{"formula": "K3NaCo2Cl8", "sg": "P-3m1, #164", "xc": "r²SCAN+U+rVV10", "E_hull [meV/atom]": 53, "volumetric mass density [g/cm3]": 2.34}